[PBE0-D3(BJ) on r²SCAN+rVV10 geometries] borophosphosilicate glass with a 3:2:14 molar ratio of boron to phosphorus to silicon (model composition Si₂₈B₆P₄O₇₅), reaction Si-O + H2S → Si-SH + H-O of one molecule with one Si-O bond, one site selected for a low-lying product, d(Si–O) = 1.6 Å, ∠Si–O–B = 140°, attacked Si with 4 O neighbors, leaving O with 1 B and 1 Si (remark: not checked against measurements; the glass is a bond-switching model): E(pre-reaction complex) − E(empty glass) − E(free molecule) = -0.38 eV